{"compound": "Mg₄N₄Ti", "space_group": "#2", "method": "AMSET without the carriers' screening of phonons (r2SCAN's bands fitted to HSE06's, with spin-orbit coupling)", "mobility of holes at 900 K by AMSET [cm²/(V s)]": 1, "peak power factor with holes at 900 K by AMSET [μW/(cm K²)]": 3.2, "Seebeck coefficient with 10¹⁹ holes per cm³ at 900 K by AMSET [μV/K]": 605, "peak figure of merit with holes at 900 K for an assumed lattice": 0.27, "mobility of holes at 900 K by AMSET along the second-best axis [cm²/(V s)]": 0.0, "rate at which polar phonons scatter holes in the pure crystal at 900 K [per ps]": 493.1}
{"compound": "Sr2SbBr", "space_group": "R-3m", "system": "temperature: 900, bands: hse06, carriers: holes, doping: 19", "method": "AMSET without the carriers' screening of phonons (r2SCAN's bands fitted to HSE06's, without spin-orbit coupling)", "mobility of holes at 900 K by AMSET [cm²/(V s)]": 1, "mobility of holes at 900 K by AMSET along the second-best axis [cm²/(V s)]": 1, "share of polar phonons in the pure crystal's scattering of holes at 900 K [%]": 92, "rate at which polar phonons scatter holes in the pure crystal at 900 K [per ps]": 913.7, "mobility with 10¹⁹ holes per cm³ at 900 K by AMSET [cm²/(V s)]": 1, "conductivity with 10¹⁹ holes per cm³ at 900 K by AMSET [S/cm]": 1}
{"compound": "Al2SnTe", "space_group": "I-42d", "method": "AMSET without the carriers' screening of phonons (r2SCAN's bands fitted to HSE06's, with spin-orbit coupling)", "mobility of holes at 900 K by AMSET [cm²/(V s)]": 43, "peak power factor with holes at 900 K by AMSET [μW/(cm K²)]": 44.3, "Seebeck coefficient with 10¹⁹ holes per cm³ at 900 K by AMSET [μV/K]": 466, "peak figure of merit with holes at 900 K for an assumed lattice": 1.76, "mobility of holes at 900 K by AMSET along the second-best axis [cm²/(V s)]": 42, "rate at which polar phonons scatter holes in the pure crystal at 900 K [per ps]": 54.1}
{"compound": "MgP₂Zn₂", "space_group": "#164", "method": "AMSET without the carriers' screening of phonons (r2SCAN's bands fitted to HSE06's, with spin-orbit coupling)", "mobility of holes at 900 K by AMSET [cm²/(V s)]": 11, "peak power factor with holes at 900 K by AMSET [μW/(cm K²)]": 25.6, "Seebeck coefficient with 10¹⁹ holes per cm³ at 900 K by AMSET [μV/K]": 491, "peak figure of merit with holes at 900 K for an assumed lattice": 1.09, "mobility of holes at 900 K by AMSET along the second-best axis [cm²/(V s)]": 11, "rate at which polar phonons scatter holes in the pure crystal at 900 K [per ps]": 216.6}
{"compound": "tetragonal O₃PbTe", "method": "AMSET without the carriers' screening of phonons (r2SCAN's bands fitted to HSE06's, with spin-orbit coupling)", "mobility of holes at 900 K by AMSET [cm²/(V s)]": 0.0, "peak power factor with holes at 900 K by AMSET [μW/(cm K²)]": 2.4, "Seebeck coefficient with 10¹⁹ holes per cm³ at 900 K by AMSET [μV/K]": 589, "peak figure of merit with holes at 900 K for an assumed lattice": 0.21, "mobility of holes at 900 K by AMSET along the second-best axis [cm²/(V s)]": 1, "rate at which polar phonons scatter holes in the pure crystal at 900 K [per ps]": 1170.3}
{"compound": "Ba3(BO3)As", "space_group": "P63/mmc", "method": "AMSET without the carriers' screening of phonons (r2SCAN's bands fitted to HSE06's, with spin-orbit coupling)", "mobility of holes at 900 K by AMSET [cm²/(V s)]": 2, "peak power factor with holes at 900 K by AMSET [μW/(cm K²)]": 5.0, "Seebeck coefficient with 10¹⁹ holes per cm³ at 900 K by AMSET [μV/K]": 512, "peak figure of merit with holes at 900 K for an assumed lattice": 0.40, "mobility of holes at 900 K by AMSET along the second-best axis [cm²/(V s)]": 0.0, "rate at which polar phonons scatter holes in the pure crystal at 900 K [per ps]": 871.3}
{"compound": "orthorhombic Ba₂In₂O₅", "method": "AMSET without the carriers' screening of phonons (r2SCAN's bands fitted to HSE06's, with spin-orbit coupling)", "mobility of holes at 900 K by AMSET [cm²/(V s)]": 3, "peak power factor with holes at 900 K by AMSET [μW/(cm K²)]": 2.2, "Seebeck coefficient with 10¹⁹ holes per cm³ at 900 K by AMSET [μV/K]": 403, "peak figure of merit with holes at 900 K for an assumed lattice": 0.18, "mobility of holes at 900 K by AMSET along the second-best axis [cm²/(V s)]": 4, "rate at which polar phonons scatter holes in the pure crystal at 900 K [per ps]": 713.0}